{"compound": "unsupported 6-cation-layer (001) slab cleaved from ferroelectric o-HfO2 (Pca21)", "system": "polar axis c, with 2 H2O taken up on each face per 26 Å² cell, faces named by its polarization as cut", "method": "one-shot HSE06 on r2SCAN+rVV10 orbitals and geometries", "remark": "not checked against measurements; the film left that phase as it relaxed, and what it became depends on the search", "excess energy per surface area (mean of both faces, relative to the crystal and free H2O at 0 K) [J/m²]": -0.091, "energy relative to the bulk monoclinic (P21/c) phase and free H2O at 0 K [meV per cation]": 47.0}
{"compound": "a free-standing (111) film of 5 cation layers cut from polar orthorhombic (Pca21) ZrO2", "system": "polar axis c, with 1 HCl taken up on each face per 46 Å² cell", "method": "LDA on r2SCAN+rVV10 geometries", "remark": "not checked against measurements; includes the effect of the field from its faces' net charge; it may have no barrier to the lower form; only metastable", "excess energy per surface area (mean of both faces, relative to the crystal and free HCl at 0 K) [J/m²]": 0.871, "energy relative to the bulk monoclinic (P21/c) phase and free HCl at 0 K [meV per cation]": 288.8, "energy change from the bare film (per HCl taken up, negative if favorable) [eV]": -1.894}
{"compound": "isolated slab with 8 metal-atom layers built from bulk P42/nmc Hf0.5Zr0.5O2 in the (112) orientation", "system": "indexed on a 3.6 × 3.6 × 5.2 Å cell, Hf and Zr in alternate planes, with 3 × (O replaced by 2 F) on each face per 37 Å² cell", "method": "PBEsol on r2SCAN+rVV10 geometries", "remark": "not checked against measurements; the film left that phase as it relaxed, and what it became depends on the search", "excess energy per surface area (mean of both faces, relative to the crystal and free HF and H2O at 0 K) [J/m²]": -1.086, "energy relative to the bulk monoclinic (P21/c) phase and free HF and H2O at 0 K [meV per cation]": -204.1, "magnitude of the difference between its faces' vacuum levels [eV]": 0.01}